DFT results

Calculations on a surface Ir atom (bonded to 9 Ir, and to C of the adsorbate; 1.1 Å below the adsorbate-free surface's top heavy atom) beside intact adsorbed CF on Ir(111), with a quarter layer of O in fcc hollows (2×2) (coverage 0.98 per nm²) with r2SCAN+rVV10 (remark: at best metastable, as a reacted form is lower; a bond of the surface opens) yield an Ir-Ir bond length (min) of 2.69 Å, a longest Ir-Ir bond distance of 2.79 Å and a length of the Ir-C bond to the adsorbed species of 1.96 Å.